Calculated properties

compound	space group	method	volume per atom [Å3/atom]
Cu2CaSiSe4	I-42m	LC-ωPBE	22.6
MgIn2O4 (magnesium indium oxide)	R3m	SCAN+rVV10	12.5
Ba2Nb2Se2OF2	I4/mmm	MACE-MPA-0 (machine-learned potential)	20.1
intermetallic TaIrGa5	P4/mmm	r²SCAN	16.3